Simulation summary

We ran finite-field PBEsol on those unreacted O-H bonds that were held in place (4 per cell) around the step O-H* + TiCl4 → O-TiCl3* + HCl on amorphous InGaZnO4 with a surface OH density of 6.9 nm⁻² (slab model with a cell area of 1.2 nm²) (remark: not checked against measurements; one small patch, and a learned potential made the glass; each bond is taken as a local mode) and found that its ΣI_IR of their stretches (before the step, E ∥ surface normal) is 59 km/mol. When those unreacted O-H bonds that were held in place (15 per cell) around the step O-H* + HfBr4 → O-HfBr3* + HBr on hydroxyl-terminated α-Al2O3(0001) (15.3 μ-OH/nm²) (slab model with a cell area of 1.4 nm²) is calculated with finite-field PBEsol (remark: not checked against measurements; the product may have lower forms; each bond is taken as a local mode), the total IR intensity of their stretching modes after the reaction step (electric field normal to the surface) is 100 km/mol. We ran finite-field PBEsol on those unreacted O-H bonds that were held in place (7 per cell) around the step O-HfCl3* + H2O → O-HfCl2(OH)* + HCl (earlier: HfCl4 binds at O-H and loses Cl as HCl) on hydroxylated (0001) face of La2O3 in the hexagonal phase with an areal density of 10.0 OH per nm² (slab model with a cell area of 1.2 nm²) (remark: not checked against measurements; one of several forms of this termination; each bond is taken as a local mode) and found that its ΣI_IR of their stretches (before the step, E ∥ surface normal) is 110 km/mol. When those unreacted O-H bonds that were held in place (6 per cell) around the step O-H* + Ir(MeCp)(chd) → O-Ir(chd)* + MeCpH (chd = 1,3-cyclohexadiene) on α-cristobalite SiO2(101) slab bearing 4.9 single silanols (≡Si-OH) per square nanometer of surface (slab model with a cell area of 1.6 nm²) is calculated with finite-field PBEsol (remark: not checked against measurements; each bond is taken as a local mode), the ΣI_IR of their stretches (before the step, E ∥ surface normal) is 36 km/mol. We ran finite-field PBEsol on those unreacted Ge-H bonds that were held in place (4 per cell) around the step O-H* + Hf(NEtMe)4 → O-Hf(NEtMe)3* + HNEtMe on (2×1)-reconstructed Ge(100) surface with each dimer capped by one OH and one H and all OH on the same side of the row (slab model with a cell area of 1.3 nm²) (remark: not checked against measurements; each bond is taken as a local mode) and found that its ΣI_IR of their stretches (before the step, E ∥ surface normal) is 75 km/mol. We ran finite-field PBEsol on those unreacted Si-H bonds that were held in place (3 per cell) around the step Si-H* + Hf(NEtMe)4 → Si-Hf(NEtMe)3* + HNEtMe on Si0.5Ge0.5(100)-(2×1), with one H on each dimer atom (1.2 nm² cell) (remark: not checked against measurements; one random arrangement of the alloy; each bond is taken as a local mode) and found that its ΣI_IR of their stretches (before the step, E ∥ surface normal) is 39 km/mol.